Calculated properties

* alpha-quartz SiO2 (P3221), S on O's site next to Sn on Si's site, charge 0: r²SCAN q_Bader(O) for one atom 2.4 Å from the defect center -1.45 e, q_Bader(O) for one atom 2.5 Å from the defect center -1.44 e, q_Bader(Si) for one atom 2.6 Å from the defect center 3.12 e, q_Bader(O) for one atom 2.7 Å from the defect center -1.42 e, average Bader charge of 2 O atoms 3.2 Å from the defect center -1.62 e, q_Bader(Si) for one atom 3.3 Å from the defect center 3.22 e